DFT results

Y2Zr5N8 (No. 12), He(i) defect by r²SCAN (remark: in a cell of 15 atoms) -> He–host binding energy for a single guest atom -0.55 eV, relaxation volume of one He interstitial 1.4 Å3
Hf9C4N6 (No. 2), He(i) defect by r²SCAN -> He–host binding energy for a single guest atom -0.65 eV, relaxation volume of one He interstitial 1.5 Å3, net spin moment change of the simulation cell after inserting one helium atom 0.00 μ_B
Na3Lu4YAg2O10 (No. 166), He(i) defect by r²SCAN (remark: in a cell of 60 atoms) -> He–host binding energy for a single guest atom -0.87 eV, relaxation volume of one He interstitial -0.6 Å3
monoclinic TiO, He(i) defect by r²SCAN -> He–host binding energy for a single guest atom -0.99 eV, relaxation volume of one He interstitial 2.4 Å3, net spin moment change of the simulation cell after inserting one helium atom 0.02 μ_B
Ni5Ir2Al5Si3 (No. 160), He(i) defect by r²SCAN -> He–host binding energy for a single guest atom -1.45 eV, relaxation volume of one He interstitial 2.8 Å3, net spin moment change of the simulation cell after inserting one helium atom 0.00 μ_B
CaSc2O4 (No. 227), He(i) defect by r²SCAN -> He–host binding energy for a single guest atom -0.80 eV, relaxation volume of one He interstitial 2.4 Å3, net spin moment change of the simulation cell after inserting one helium atom 0.00 μ_B
SrTi2Ta4N10 (No. 8), He(i) defect by r²SCAN (remark: in a cell of 34 atoms) -> He–host binding energy for a single guest atom -0.50 eV, relaxation volume of one He interstitial 0.6 Å3
MgSnN2 (Pna21), interstitial He by r²SCAN (remark: in a cell of 16 atoms) -> He–host binding energy for a single guest atom -1.19 eV, relaxation volume of one He interstitial 3.2 Å3
TiNb5C4 (No. 12), He(i) defect by r²SCAN (remark: in a cell of 20 atoms) -> He–host binding energy for a single guest atom -3.05 eV, relaxation volume of one He interstitial 4.6 Å3
SrCrN2 (No. 14), He(i) defect by r²SCAN -> He–host binding energy for a single guest atom -1.11 eV, relaxation volume of one He interstitial 2.8 Å3, net spin moment change of the simulation cell after inserting one helium atom 0.00 μ_B
Zr3C2Bi2 (R-3m), interstitial He by r²SCAN (remark: in a cell of 21 atoms) -> He–host binding energy for a single guest atom -0.19 eV, relaxation volume of one He interstitial 131.9 Å3
Sc6Zr2C7 (No. 225), He(i) defect by r²SCAN -> He–host binding energy for a single guest atom -0.54 eV, relaxation volume of one He interstitial -0.1 Å3, net spin moment change of the simulation cell after inserting one helium atom 0.73 μ_B
CaNb2O4 (No. 57), He(i) defect by r²SCAN -> He–host binding energy for a single guest atom -0.54 eV, relaxation volume of one He interstitial 2.3 Å3, net spin moment change of the simulation cell after inserting one helium atom 0.00 μ_B
Yb2Ge2O7 pyrochlore, He(i) defect by r²SCAN -> He–host binding energy for a single guest atom -1.54 eV, relaxation volume of one He interstitial 3.2 Å3, net spin moment change of the simulation cell after inserting one helium atom 0.00 μ_B
YV6S8 (No. 10), He(i) defect by r²SCAN -> He–host binding energy for a single guest atom -0.41 eV, relaxation volume of one He interstitial 4.1 Å3, net spin moment change of the simulation cell after inserting one helium atom 0.00 μ_B
Rh3GaSb (P3m1), interstitial He by r²SCAN (remark: in a cell of 15 atoms) -> He–host binding energy for a single guest atom -1.36 eV, relaxation volume of one He interstitial 3.2 Å3